First-principles data

niobium phosphide (I4_1md), unsupported (100) film with a thickness of 0.67 nm, made, slab of 4 atomic layers, ordered O adlayer (2.6 atoms/nm²) on the top surface | r2SCAN (remark: this method missed its lab check on elements' work functions; magnetic here, unlike the bulk, perhaps spuriously) | average work function of the top and bottom surfaces: 4.81 eV